Simulation summary

[r2SCAN] RhPt2Zn4 (I4/mmm): ΔE_f = -0.51 eV atom⁻¹
[LDA] YCoAl5 (P4/mmm, #123): near-Fermi-level density of states (DOS, window half-width ≈ 0.2 eV) = 0.273 states/eV per atom
[MACE-MPA-0 (machine-learned potential)] Pb3GeO6 (R-3, #148) (remark: without LO-TO splitting): top zone-centre optical mode = 601 cm⁻¹
[RS-DDH] SrThCl6 (R-3, #148), +0.75% shear deformation between [11-20] and [0001] (remark: doubtful: the k-points may have missed a band edge, or a crossing of bands): theoretical energy band gap = 8.25 eV
[PBEsol] CaHe2SnF6 (Fm-3m, #225): shear modulus (VRH average) = 24.43 GPa, Young's modulus E in the Hill approximation = 64.37 GPa, elastic stiffness c11 = 151.3 GPa, elastic stiffness c12 = 12.50 GPa, elastic stiffness c44 = 9.95 GPa
[GFN1-xTB (tight binding)] In2AlP2As (I-4m2): shear modulus (VRH average) = 22.01 GPa, Young's modulus E in the Hill approximation = 59.40 GPa, elastic stiffness c11 = 102.1 GPa, elastic stiffness c12 = 42.98 GPa, elastic stiffness c13 = 55.29 GPa, elastic stiffness c33 = 80.81 GPa
[r2SCAN] PbCdSe2 (R-3m, #166), uniaxial [0001] strain of -1%: volume = 26.0 A^3/atom
[BEEF-vdW] V10CoNi (C2/m) (remark: doubtful: the cell and its end members may not have kept one structure): mixing energy relative to V5Co and V5Ni in the Cmmm structure = 2.057 meV per atom
[r2SCAN] LiAgGa2Te4 (I-4, #82): unit-cell edge length a = 6.363 angstrom, c-axis length = 11.98 angstrom, calculated density = 5.234 g/cc, avg. NN distance r_NN = 2.670 angstrom
[PBEsol] Sc2Ru3Pt (R-3m, #166): minimum optical phonon frequency ω_min at the Γ point (imaginary modes negative) = 74.41 cm⁻¹
[PET-OMAD-S (machine-learned potential)] Al2BiPTe4 (P2/m, #10): shear modulus (VRH average) = 17.88 GPa, Young's modulus E in the Hill approximation = 48.55 GPa, ν (Hill average) = 0.358, polycrystalline longitudinal sound velocity = 3.538 km/s, v_t (polycrystal) = 1.665 km/s, Debye temperature Θ_D from the average sound velocity = 188.6 K
[r2SCAN] ZrTaC (P21/m, #11): theoretical energy band gap = 0.00 eV
[HISS+SOC] Ta2Ni (P4/nmm, #129) (remark: doubtful: the k-mesh, or the interpolation on it, may be too coarse): near-Fermi-level density of states (DOS, window half-width ≈ 0.2 eV) = 0.589 states/eV per atom
[PET-OMAD-S (machine-learned potential)] Ir2TiAl4 (R-3m, #166): elastic stiffness c44 = 47.70 GPa, ν (Hill average) = 0.348, polycrystalline longitudinal sound velocity = 5.283 km/s, v_t (polycrystal) = 2.551 km/s, Debye temperature Θ_D from the average sound velocity = 344.2 K
[r2SCAN] Cs2Y2MgZnSe6 (Amm2, #38): average distance between Mg and its 4 nearest neighbours = 2.551 angstrom
[CAM-B3LYP] RbScO2 (P63/mmc, #194), uniaxial [1-100] strain of -2%: minimum optical phonon frequency ω_min at the Γ point (imaginary modes negative) = 68.27 cm⁻¹